Calculated properties

a free-standing (100) film of 6 cation layers cut from antipolar orthorhombic (Pbca) ZrO2, indexed on a 10.1 × 5.3 × 5.1 Å cell, with 2 HF taken up on each face per 27 Å² cell; PBEsol on r2SCAN+rVV10 geometries (remark: not checked against measurements); γ_surf (mean of both faces, relative to the crystal and free HF at 0 K) -0.82 J/m²; total energy referenced to the bulk monoclinic (P21/c) crystal and isolated HF molecules at T = 0 K -188.5 meV per cation; bulk energy of the parent phase with respect to monoclinic P21/c bulk 41.0 meV per cation; ΔE_ads per HF vs. the bare slab (exothermic if negative) -2.130 eV
a free-standing (-111) film of 5 cation layers cut from monoclinic (P21/c) HfO2, with 1 H2O taken up on each face per 44 Å² cell; PBEsol on r2SCAN+rVV10 geometries (remark: the same calculation in r2SCAN+rVV10 missed its lab check); γ_surf (mean of both faces, relative to the crystal and free H2O at 0 K) 0.64 J/m²; ΔE_ads per H2O vs. the bare slab (exothermic if negative) -1.453 eV
a free-standing (110) film of 8 cation layers cut from polar orthorhombic (Pca21) Hf0.5Zr0.5O2, polar axis c, Hf and Zr in alternate planes, with 3 HF taken up on each face per 37 Å² cell; r2SCAN+rVV10 (remark: not checked against measurements); γ_surf (mean of both faces, relative to the crystal and free HF at 0 K) -0.97 J/m²; total energy referenced to the bulk monoclinic (P21/c) crystal and isolated HF molecules at T = 0 K -238.3 meV per cation; bulk energy of the parent phase with respect to monoclinic P21/c bulk 39.3 meV per cation; ΔE_ads per HF vs. the bare slab (exothermic if negative) -2.244 eV